Simulation summary

[GGA-PBEsol] delafossite silver aluminate (R-3m), (0001) plane strained biaxially by +1%, remaining dimensions unchanged: strain energy = 2.262 meV/atom, average in-plane normal stress (+ tensile, − compressive) = 3.727 GPa
[r²SCAN] TiSi3C4 (Amm2), +2% (001) biaxial strain: strain energy = 9.309 meV/atom, average in-plane normal stress (+ tensile, − compressive) = 6.694 GPa
[SevenNet-0+D3(BJ) (machine-learned potential)] ordered Cd0.5Hg0.5S (I-42d), +0.5% (100) biaxial strain: strain energy = 0.096 meV/atom, average in-plane normal stress (+ tensile, − compressive) = 0.120 GPa
[GFN1-xTB (tight binding)] InAl2P3 (Imm2), +1.2% (001) biaxial strain: strain energy = 1.848 meV/atom, average in-plane normal stress (+ tensile, − compressive) = 1.069 GPa
[r²SCAN] InAl2BN4 (P-42m), +2.4% uniaxial strain parallel to [001]: strain energy = 4.071 meV/atom, σ_uniaxial (tensile > 0) = 5.592 GPa
[rVV10] PdPtSn2S8 (P-1), +2.4% (100) biaxial strain: strain energy = 11.69 meV/atom, average in-plane normal stress (+ tensile, − compressive) = 3.535 GPa
[r²SCAN] GaAl4N2P3 (I-4m2), (001) plane strained biaxially by +1.6%, remaining dimensions unchanged: strain energy = 6.946 meV/atom, average in-plane normal stress (+ tensile, − compressive) = 4.275 GPa
[vdW-DF-cx] boron nitride (P-6m2), +0.5% uniaxial strain parallel to [0001]: strain energy = 0.033 meV/atom, σ_uniaxial (tensile > 0) = 0.243 GPa
[Stillinger-Weber (force field)] Zn6S2TeSe3 (P1), +1.5% uniaxial strain parallel to [001]: strain energy = 1.444 meV/atom, σ_uniaxial (tensile > 0) = 1.370 GPa
[r²SCAN] MgAg2Cu (I4/mmm), +2.4% (110) biaxial strain (remark: doubtful): strain energy = 8.150 meV/atom
[SevenNet-0 (machine-learned potential)] Sr6Ag3AlSn2 (C2), +1% uniaxial strain parallel to [001]: strain energy = 0.330 meV/atom, σ_uniaxial (tensile > 0) = 0.307 GPa
[GGA-PBEsol] epsilon-Cu3Sn (Pmmn), -3.6% biaxial strain in the (010) plane (remark: doubtful): strain energy = 19.53 meV/atom